- Mg2TeSe [R3m]: r2SCAN+rVV10 Mg–Se nearest-neighbor distance 2.57 Å, Mg–Te nearest-neighbor distance 2.74 Å
- tetragonal Fe$_{2}$MnF$_{6}$ [P4$_{2}$/mnm]: r2SCAN+U Fe–F nearest-neighbor distance 2.01 Å, Mn–F nearest-neighbor distance 2.07 Å